PdPtRhSc (Pmmm, orthorhombic) | optB88-vdW | electronic DOS in a window of about ±0.2 eV centered on the Fermi energy 1.064 states/eV per atom | Fermi-surface average of v$_F$ 3.418 10⁵ m/s
ZnIn4P4S (R3m) | PET-OMat-S (machine-learned potential) | mean atomic volume 25.4 Å³/atom